Formula	Symmetry	Method	Result
Cs2KScBr6 (cesium potassium scandium bromide)	Fm-3m	DFT-r2SCAN	cell volume per atom 38.1 Å^3/atom
CsHgSbTe3	P21/m	r2SCAN with spin-orbit coupling	VB-edge spin splitting Δ_v from r2SCAN 0.000 meV; α_R (VBM, r2SCAN) 0.00 eV Å; r2SCAN spin splitting at the conduction band minimum 0.000 meV; r2SCAN Rashba coefficient α_R at the CBM 0.00 eV Å; r2SCAN VBM valley splitting 0.000 meV
LiLuZn2O4 (lithium lutetium zinc oxide)	R3m	the learned potential PET-MAD, at its own relaxed structure and not DFT's	equilibrium volume predicted by a machine-learned interatomic potential 12.12 Å^3/atom; formation energy from a machine learning potential at its own optimized geometries -2.375 eV atom⁻¹; ΔE_MLIP vs. competing phases (all phases MLIP-relaxed) 54 meV/atom
NbMoSi4 (niobium molybdenum silicide)	P6_422	DFT-r2SCAN	shear modulus μ 160 GPa; Young's modulus 380 GPa
KNaGa2H6 (potassium sodium gallium hydride)	P-31c	DFT-r2SCAN	mass of H2 liberated in step 1 per unit mass of starting material 0.61 %
Lu2S3 (lutetium sulfide)	Pnma	DFT-r2SCAN	total magnetic moment per atom 0.00 μB/atom
SrZnSi2N4	P6_322	DFT-HSE06	calculated direct band gap 3.46 eV
monoclinic NbTe2	C2/m	r2SCAN+rVV10	E_form -0.55 eV atom⁻¹
KScS2 (potassium scandium sulfide)	R-3m	r2SCAN+rVV10	K_0 56 GPa
intermetallic Ti2Ta	I4/mmm	DFT-PBE	ρ 8.72 g/cm3; energy relative to competing phases 94 meV/atom; cohesive energy per atom 6.14 eV atom⁻¹; electronic DOS g(E_F) 2.13 per eV per atom
intermetallic LuZn3	Cmcm	DFT-r2SCAN	cell volume per atom 17.3 Å^3/atom
Y2MnCrO6 (yttrium manganese chromium oxide)	P2_1/c	r2SCAN+U	largest atom-resolved magnetic moment 3.33 μ_B; saturation magnetization 0.00 T; min(E_non-FM) − E_FM -8 meV per magnetic atom